Simulation summary

Compound & Space group & Case & Method & Remark & Near-Fermi-level density of states (DOS, window half-width ≈ 0.2 eV) [states/eV per atom] \\
\hline
Nb3As2P & Imm2 & (010) surface, 5.1 Å film & r2SCAN & - & 0.795 \\
PdCu2Sn2 & P-6m2 & (11-20) surface, 8.8 Å film & HSE06 & doubtful & 0.403 \\
Sc2ZnAl3 & P63/mmc & (10-10) surface, 13.8 Å film & r2SCAN & - & 0.727 \\
GeSeTe & Pmm2 & sheet, 3 layers & r²SCAN+rVV10 & - & 0.265 \\